first transition state in the aqueous cleavage of the Si-H bond of Si(SiH3)2(OH)-H (a cluster model of silicon) by F⁻, 3 further explicit waters, etchant at 1 mol/L, associative path; at this point: Si-F forms
functional: B3LYP-D4/C-PCM
distance between the central Si and the leaving H: 1.519 Å
absolute value of the imaginary frequency: 99 cm⁻¹
incipient Si–F bond length: 2.146 Å
attack angle relative to the bond to the leaving group: 176 deg

second intermediate in the aqueous cleavage of the Si-H bond of Si(GeH3)F2-H (a cluster model of SiGe) by OH⁻, 3 further explicit waters, etchant at 1 mol/L, associative path; at this point: with the bond broken and a new group on the center
functional: B3LYP-D4/C-PCM
distance between the central Si and the leaving H: 4.661 Å
length of the new Si-O bond: 1.611 Å
angle θ between the newly formed bond and the bond to the leaving group (LG): 56 deg

second transition state in the aqueous cleavage of the Si-H bond of SiH(SiH3)2-H (a cluster model of silicon) by water (helped by NH3), 3 further explicit waters, etchant at 1 mol/L, associative path; at this point: Si-H breaks and H transfer
functional: B3LYP-D4/C-PCM
distance between the central Si and the leaving H: 1.938 Å
absolute value of the imaginary frequency: 1130 cm⁻¹

second transition state in the aqueous oxidation of the Si-H bond of Si(OH)2F-H by H2O2, 3 further explicit waters, etchant at 1 mol/L, multistep oxidation; at this point: H-O forms, Si-H breaks, O-O breaks and 2 H transfers
functional: B3LYP-D4/C-PCM
distance between the central Si and the leaving H: 1.538 Å
absolute value of the imaginary frequency: 551 cm⁻¹

gaseous SiH(NHMe)⁻, doublet, anion of: hydrido(methylamido)silicon
functional: ωB97X-D3(BJ)
remark: more diffuse functions might bind the anion more; the ion is at best metastable
silicon–hydrogen distance (centre to ligand): 1.547 Å
Si-N internuclear distance: 1.806 Å
H–Si–N angle: 94 deg

first transition state in the aqueous oxidation of the Si-H bond of Si(AsH2)(SiH3)(OH)-H (a cluster model of silicon with arsenic) by H2O2, 3 further explicit waters, etchant at 1 mol/L, multistep oxidation; at this point: Si-O forms and H transfer
functional: B3LYP-D4/C-PCM
distance between the central Si and the leaving H: 1.488 Å
absolute value of the imaginary frequency: 364 cm⁻¹
incipient Si–O bond length: 1.988 Å
attack angle relative to the bond to the leaving group: 85 deg

gaseous SiHFClI⁻, doublet, anion of: chlorofluoroiodosilane
functional: ωB97X-D3(BJ)
Si-H internuclear distance: 1.494 Å
Si-F internuclear distance: 1.631 Å
Si-Cl internuclear distance: 2.214 Å
Si-I internuclear distance: 2.742 Å
Cl–Si–F angle: 98 deg
Cl–Si–H angle: 98 deg

gaseous SiHCl2Br⁺, doublet, cation of: bromodichlorosilane
functional: ωB97X-D3(BJ)
Si-H internuclear distance: 1.459 Å
smallest silicon–chlorine internuclear separation (central atom to ligand): 1.967 Å
longest Si–Cl distance from the central atom to a ligand: 2.047 Å
Si-Br internuclear distance: 2.286 Å
smallest angle between Si–Br and Si–Cl bonds at the same Si atom: 81 deg
largest bromine–silicon–chlorine bond angle: 112 deg

gaseous SiH2(C2H4), name: (ethylene)dihydridosilicon
functional: ωB97X-D3(BJ)
silicon–hydrogen distance (centre to ligand): 1.476 Å
silicon–carbon distance (centre to ligand): 1.843 Å
C2H4-Si-H angle: 123 degrees
θ_H-Si-H: 114 deg

the gas-phase abstraction SiH4 + O → SiH3 + OH
functional: ωB97X-D3(BJ)
length of the reacting Si–H bond in the first reactant: 1.48 Å
Si-H Mayer BO (reacting bond, reactant 1): 0.96
Hirshfeld partial charge on the Si atom of the first reactant: 0.29 e

gaseous SiH3(iPr)
functional: PBE0-D3(BJ)
interatomic distance between the central silicon atom and the hydrogen atom of the ligand: 1.488 Å
interatomic distance between the central silicon atom and the carbon atom of the ligand: 1.883 Å
intrinsic atomic orbital charge on the central Si: 0.62 e
QTAIM charge on the central Si: 2.70 e

second transition state in the aqueous cleavage of the Si-H bond of SiH2(SiH3)-H (a cluster model of silicon) by HF2⁻, 3 further explicit waters, etchant at 1 mol/L, associative path; at this point: Si-H breaks and H transfer
functional: B3LYP-D4/C-PCM
distance between the central Si and the leaving H: 1.827 Å
absolute value of the imaginary frequency: 374 cm⁻¹

first transition state in the aqueous cleavage of the Si-H bond of SiH(SiH3)2-H (a cluster model of silicon) by OH⁻, 3 further explicit waters, etchant at 1 mol/L, associative path; at this point: Si-O forms
functional: B3LYP-D4/C-PCM
distance between the central Si and the leaving H: 1.488 Å
absolute value of the imaginary frequency: 90 cm⁻¹
incipient Si–O bond length: 2.202 Å
attack angle relative to the bond to the leaving group: 79 deg

the intermediate in the aqueous cleavage of the Si-H bond of Si(OH)2F-H by HF2⁻, 3 further explicit waters, etchant at 1 mol/L, associative path; at this point: adduct
functional: B3LYP-D4/C-PCM
distance between the central Si and the leaving H: 1.478 Å

transition state in the aqueous cleavage of the Si-H bond of SiH2(SiH3)-H (a cluster model of silicon) by HF, 3 further explicit waters, etchant at 1 mol/L, direct path with no adduct; at this point: Si-F forms, Si-H breaks and 4 H transfers
functional: B3LYP-D4/C-PCM
distance between the central Si and the leaving H: 1.729 Å
absolute value of the imaginary frequency: 802 cm⁻¹
incipient Si–F bond length: 1.764 Å
attack angle relative to the bond to the leaving group: 177 deg

gaseous SiH2(NHtBu)2⁺, doublet, cation of: bis(tert-butylamino)silane (BTBAS)
functional: ωB97X-D3(BJ)
silicon–hydrogen distance (centre to ligand): 1.470 Å
smallest silicon–nitrogen internuclear separation (central atom to ligand): 1.681 Å
longest Si–N distance from the central atom to a ligand: 1.848 Å
θ_H-Si-H: 115 deg
smallest angle between Si–H and Si–N bonds at the same Si atom: 100 deg
largest hydrogen–silicon–nitrogen bond angle: 117 deg

first transition state in the aqueous oxidation of the Si-H bond of Si(SiH3)3-H (a cluster model of silicon) by ClO⁻, 3 further explicit waters, etchant at 1 mol/L, multistep oxidation; at this point: Si-O forms
functional: B3LYP-D4/C-PCM
distance between the central Si and the leaving H: 1.533 Å
absolute value of the imaginary frequency: 69 cm⁻¹
incipient Si–O bond length: 2.397 Å
attack angle relative to the bond to the leaving group: 176 deg

first transition state in the aqueous oxidation of the Si-H bond of SiH2(SiH3)-H (a cluster model of silicon) by peracetic acid, 3 further explicit waters, etchant at 1 mol/L, multistep oxidation; at this point: Si-O forms
functional: B3LYP-D4/C-PCM
distance between the central Si and the leaving H: 1.483 Å
absolute value of the imaginary frequency: 85 cm⁻¹
incipient Si–O bond length: 2.545 Å
attack angle relative to the bond to the leaving group: 74 deg

second transition state in the aqueous cleavage of the Si-H bond of Si(GeH3)2(OH)-H (a cluster model of SiGe) by HF, 3 further explicit waters, etchant at 1 mol/L, associative path; at this point: Si-H breaks and H transfer
functional: B3LYP-D4/C-PCM
distance between the central Si and the leaving H: 1.762 Å
absolute value of the imaginary frequency: 986 cm⁻¹

gaseous SiH2FCl, name: chlorofluorosilane
functional: ωB97X-D3(BJ)
silicon–hydrogen distance (centre to ligand): 1.472 Å
Si-F internuclear distance: 1.595 Å
Si-Cl internuclear distance: 2.035 Å
Cl–Si–F angle: 109 deg
Cl–Si–H angle: 109 deg
F–Si–H angle: 108 deg

the gas-phase insertion SiH3N(CH3)2 + SiH2 → CH3N(CH3)SiH2SiH3
functional: ωB97X-D3(BJ)
length of the reacting Si–H bond in the first reactant: 1.49 Å
Si-H Mayer BO (reacting bond, reactant 1): 0.95
Hirshfeld partial charge on the Si atom of the first reactant: 0.34 e

second transition state in the aqueous oxidation of the Si-H bond of Si(SiH3)2F-H (a cluster model of silicon) by peracetic acid, 3 further explicit waters, etchant at 1 mol/L, multistep oxidation; at this point: H-O forms, Si-H breaks, O-O breaks and H transfer
functional: B3LYP-D4/C-PCM
distance between the central Si and the leaving H: 1.591 Å
absolute value of the imaginary frequency: 563 cm⁻¹

second intermediate in the aqueous oxidation of the Si-H bond of Si(NH2)3-H (a cluster model of hydrogen-rich nitride or polysilazane) by H2O2, 3 further explicit waters, etchant at 1 mol/L, multistep oxidation; at this point: adduct
functional: B3LYP-D4/C-PCM
distance between the central Si and the leaving H: 1.483 Å
length of the new Si-O bond: 1.684 Å
angle θ between the newly formed bond and the bond to the leaving group (LG): 117 deg

the gas-phase oxidative addition Ru(CH2CHCH2)2 + SiH2Cl2 → RuH(CH2CHCH2)2(SiHCl2)
functional: ωB97X-D3(BJ)
Si–H distance in the product (broken bond): 2.28 Å
MBO of the broken Si–H bond in the product: 0.10
distance between the newly bonded Ru and Si atoms in the product: 2.28 Å
Mayer's bond order for the new ruthenium-silicon bond in the reaction product: 0.90
distance between the newly bonded Ru and H atoms in the product: 1.54 Å
Mayer's bond order for the new ruthenium-hydrogen bond in the reaction product: 0.86

intermediate species in the vapor-phase oxidative addition Co(CO)₃ + SiH₂Cl₂ → CoH(SiHCl₂)(CO)₃, doublet, with both the old and the new bonds, off the path
functional: ωB97X-D3(BJ)
Si–H distance (bond broken in the reaction): 1.66 Å
Si-H Mayer bond order (bond broken by the reaction): 0.50
separation of the cobalt and silicon atoms between which the reaction forms a bond: 2.32 Å
Mayer bond index of the Co-Si bond that the reaction creates: 0.65
separation of the cobalt and hydrogen atoms between which the reaction forms a bond: 1.57 Å
Mayer bond index of the Co-H bond that the reaction creates: 0.45

first transition state in the aqueous cleavage of the Si-H bond of Si(SiH3)3-H (a cluster model of silicon) by OH⁻, 3 further explicit waters, etchant at 1 mol/L, associative path; at this point: Si-O forms
functional: B3LYP-D4/C-PCM
distance between the central Si and the leaving H: 1.555 Å
absolute value of the imaginary frequency: 91 cm⁻¹
incipient Si–O bond length: 2.176 Å
attack angle relative to the bond to the leaving group: 178 deg

first transition state in the aqueous cleavage of the Si-H bond of SiH(SiH3)2-H (a cluster model of silicon) by F⁻, 3 further explicit waters, etchant at 1 mol/L, associative path; at this point: Si-F forms
functional: B3LYP-D4/C-PCM
distance between the central Si and the leaving H: 1.485 Å
absolute value of the imaginary frequency: 100 cm⁻¹
incipient Si–F bond length: 2.178 Å
attack angle relative to the bond to the leaving group: 82 deg

transition state in the aqueous oxidation of the Si-H bond of Si(SiH3)3-H (a cluster model of silicon) by peracetic acid, 3 further explicit waters, etchant at 1 mol/L, one-step oxidation; at this point: Si-O forms, H-O forms, Si-H breaks, O-O breaks and 2 H transfers
functional: B3LYP-D4/C-PCM
distance between the central Si and the leaving H: 1.597 Å
absolute value of the imaginary frequency: 786 cm⁻¹
incipient Si–O bond length: 2.901 Å
attack angle relative to the bond to the leaving group: 10 deg

saddle point for gas-phase formation of Si₂H₆ from SiH₄ and SiH₂ by insertion, reaction path with 2S+1 = 1
functional: ωB97X-D3(BJ)
Si···H separation in the bond undergoing cleavage: 1.53 Å
MBO(Si–H) for the breaking bond: 0.65
forming Si-Si bond distance: 2.81 Å
Mayer bond order of the forming Si-Si bond: 0.33
d(Si–H) of the forming bond: 1.79 Å
Mayer bond order of the developing silicon–hydrogen bond: 0.29

the transition state of the gas-phase ligand exchange SiHCl3 + BCl3 → SiCl4 + BHCl2, singlet path
functional: ωB97X-D3(BJ)
Si···H separation in the bond undergoing cleavage: 1.63 Å
MBO(Si–H) for the breaking bond: 0.50
B···Cl separation in the bond undergoing cleavage: 1.89 Å
MBO(B–Cl) for the breaking bond: 0.88
d(Si–Cl) of the forming bond: 2.40 Å
Mayer bond order of the developing silicon–chlorine bond: 0.55

second transition state in the aqueous cleavage of the Si-H bond of Si(OSiH3)3-H (a cluster model of silicon's native oxide) by water (helped by ethylenediamine), 3 further explicit waters, etchant at 1 mol/L, associative path; at this point: Si-H breaks and 2 H transfers
functional: B3LYP-D4/C-PCM
distance between the central Si and the leaving H: 1.958 Å
absolute value of the imaginary frequency: 966 cm⁻¹

second transition state in the aqueous cleavage of the Si-H bond of Si(SiH3)(NH2)(OH)-H (a cluster model of silicon with nitrogen) by HF2⁻, 3 further explicit waters, etchant at 1 mol/L, associative path; at this point: Si-O forms and H transfer
functional: B3LYP-D4/C-PCM
distance between the central Si and the leaving H: 1.494 Å
absolute value of the imaginary frequency: 89 cm⁻¹
incipient Si–O bond length: 2.450 Å
attack angle relative to the bond to the leaving group: 76 deg